CF₄ adsorbed on the hydroxylated bixbyite In₂O₃ (111) surface (3.4 bridging OH nm⁻²), adsorbed as the whole molecule, 0.56 per square nanometre
functional: rev-vdW-DF2//r2SCAN+rVV10
remark: not checked against measurements
adsorption energy (negative if bound): -0.19 eV

OH-terminated amorphous SiO₂ (4.1 OH nm⁻²), reaction O-H* + O-B(OiPr)2* → (O)2B(OiPr)* + iPrOH (later ligand exchange; following O-H* + B(OiPr)3 → O-B(OiPr)2* + iPrOH; the grafted B is bonded to one O of the surface), lateral cell size 1.45 nm²
functional: r2SCAN+rVV10
remark: one patch of a glass that a learned potential made
equilibrium length of the product's newly created B-O bond: 1.39 Å

the aqueous conversion of [Cu(C10H13N2O8)]⁻ (distorted octahedral, doublet, ligand bound by 2 amine N and 4 carboxyl O, protonated at carboxyl O) to [Cu(C10H13N2O8)(H2O)]⁻ (square pyramidal, doublet, ligand bound by 2 amine N and 2 carboxyl O, protonated at carboxyl O), balanced by liquid water; ligand, in any protonation state: ethylenediaminetetraacetate
functional: r2SCAN-D4/SMD//B3LYP-D4 with no outer waters
remark: not checked against measurements
change in standard Gibbs free energy at 25 °C: 9.3 kJ mol⁻¹

amorphous Ga-Zn oxide (Ga:Zn = 1:2), O atom (neighbours Ga at 1.86 Å (which has 4 O), Ga at 1.88 Å (4 O), Zn at 2.02 Å (4 O); 3.78 Å from the defect) at an O vacancy (charge 0; the missing O was bonded to 1 Ga and 2 Zn; nearest metals Zn at 1.4 Å, Ga at 1.5 Å, Zn at 2.2 Å, Ga at 3.2 Å and Ga at 3.5 Å)
functional: LAK with a full core hole on r2SCAN geometries
remark: such values missed their lab check; a learned potential made the glass
ΔE_onset (O K-edge XAS, relative to the same atom without the defect): -0.10 eV
centre-of-gravity shift of the O K-edge absorption spectrum with respect to the same atom in the defect-free cell: 0.09 eV

outward diffusion of B at the stepped Rh(211) surface, 1.4 B atoms/nm², from its most stable site up to 2.15 Å deep to that on the surface
functional: RPBE on rescaled rev-vdW-DF2 geometries
remark: not checked against measurements
overall activation barrier Ea (not ZPE-corrected): 0.57 eV

Pca2_1 HfO₂ (010) slab in vacuum (6 cation layers), polarization along c, HF adsorbed on both sides, 1 per side per 26 Å² surface cell
functional: HSE06 on r2SCAN+rVV10 geometries
remark: not checked against measurements; the bare film is only metastable; sensitive to the arrangement of H
ionization energy shift with respect to the bare film (referenced to the bulk band edge, average of both faces): 0.51 eV

OH-functionalized Si(100)-(2×1) with one OH/H pair on each dimer, identically oriented throughout the row, reaction O-H* + O-Zr(C5H5)(NMe2)2* → (O)2Zr(C5H5)(NMe2)* + HNMe2 (later ligand exchange; following O-H* + ZrCp(NMe2)3 → O-Zr(C5H5)(NMe2)2* + HNMe2; the grafted Zr is bonded to one O of the surface), lateral cell size 1.18 nm²
functional: r2SCAN+rVV10
saddle-point distance R(H···N) of the bond formed in the reaction: 1.08 Å
saddle-point distance R(Zr···O) of the bond formed in the reaction: 3.04 Å
saddle-point distance R(O···H) of the bond broken in the reaction: 1.50 Å
saddle-point distance R(Zr···N) of the bond broken in the reaction: 2.31 Å

the reaction CH3CH(CH3)NCCH3* → CH3C(CH3)NCCH3* + H* on Al-terminated NiAl(100)
functional: rev-vdW-DF2
C–H distance in the transition state, breaking bond: 1.59 Å
magnitude of the imaginary frequency at the transition state in the rigid-slab approximation: 546 cm⁻¹
Q_ads^TS (Bader, net): -2.13 e
zero-point vibrational energy correction to the forward reaction barrier: -0.14 eV

beryllium telluride (BeTe) (space group #216), cleavage along the (100) plane, cleavage between adjacent Be and Te planes spaced 1.42 Å apart
functional: r²SCAN
remark: may depend on the slab's thickness
energy per unit area to pull the two halves far apart without relaxation: 3.647 J m-2

Ru(cymene)(tmm) adsorbed on Ru(0001) precovered with 7.5 NH per nm², 1.59 nm² cell, cymene: p-cymene, tmm: trimethylenemethane
functional: r2SCAN+rVV10//rev-vdW-DF2
remark: the same calculation in rev-vdW-DF2 missed its lab check on clean surfaces; the layer has a lower arrangement that the search missed; it binds differently on the clean surface
ΔΔE_ads vs. clean surface (positive = weaker binding): 1.09 eV

cluster of 5 Mn atoms on the clean W termination of WC(0001), most stable structure located, not reacted with the substrate
functional: RPBE
remark: the same calculation in r2SCAN+rVV10 missed its lab check
island binding energy per atom with respect to well-separated adatoms (> 0 if bound): 0.37 eV
single-atom removal energy, referenced to an isolated adatom on the surface: 0.63 eV
Eb/n relative to isolated gas-phase atoms (positive = bound): 2.93 eV
energy to split into supported clusters of 3 and 2 atoms: 0.72 eV

non-crystalline In-Ga oxide of metal composition In:Ga = 2:1, O atom (bonded to 2 In and 2 Ga at 1.97 to 2.38 Å), non-defective cell, melt-quench realization 8
functional: HSE06 on r2SCAN geometries
remark: such values missed their lab check; a learned potential made the glass
C_Q(¹⁷O): 3.29 MHz

Ge(111) surface with H termination, reaction Ge2H6(g) + H* → GeH3* + GeH4(g) (exchange with a surface group; the molecule's Ge atom gives one of its own H atoms to the leaving group, and takes the surface's) at a surface Ge atom, lateral cell area of 1.25 nm²
functional: transition-state theory on HSE06-D3(BJ)//r2SCAN+rVV10
remark: not checked against measurements
log₁₀ of the rate of crossing the barrier from the gas, per free site, in s⁻¹, at p = 1 Torr and T = 300 °C: -7.5
log₁₀ of the rate of crossing the barrier from the gas, per free site, in s⁻¹, at p = 1 Torr and T = 400 °C: -5.9
log₁₀ of the rate of crossing the barrier from the gas, per free site, in s⁻¹, at p = 1 Torr and T = 500 °C: -4.7
lg(k/s⁻¹), adsorbed state → TS, at 300 °C: 0.1
lg(k/s⁻¹), adsorbed state → TS, at 400 °C: 2.0
lg(k/s⁻¹), adsorbed state → TS, at 500 °C: 3.5

amorphous In-Ga-Zn-O (In:Ga:Zn = 1:2:1), In atom (bonded to 6 O; 2.67 Å from the defect) at interstitial H (charge +1; as a hydroxyl; nearest metals Zn at 2.4 Å, Ga at 2.5 Å, In at 2.7 Å, Zn at 2.8 Å and Zn at 2.9 Å)
functional: r²SCAN
remark: not checked against measurements; a learned potential made the glass; without the cell's charged background, about 0.2 eV higher per unit of positive charge; with the core hole its sign may differ
initial-state In 1s binding energy relative to the average for indium in the defect-free film: 0.07 eV
initial-state In 1s core-level binding energy shift relative to the same atom in the defect-free structure: 0.15 eV

sulfur on the oxygen site near the a-Al₂O₃/1L-MoS₂ interface, 6.6 Å deep in the a-Al₂O₃ layer measured from interface 1, bonded to 3 Al
functional: HISS
remark: one site in one model; a metastable level in HSE06; includes a wider rearrangement of the stack; the same calculation in HSE06 missed its lab check
Fermi level at the +2/+1 charge-state crossover, relative to the monolayer MoS₂ VBM: 1.92 eV

romarchite (stannous oxide), yttrium replacing tin (Y_Sn), charge +1, atom: O with 1 Y at 2.21 Å and 3 Sn at 2.21 to 2.26 Å, 2.2 Å from the defect
functional: r2SCAN ΔSCF
remark: such values missed their lab check
O 1s BE shift vs. pristine crystal: 0.21 eV
initial-state contribution to the O 1s core-level shift relative to the perfect crystal: 0.06 eV
ΔEB(O 1s) due to final-state effects (vs. the pristine host): 0.15 eV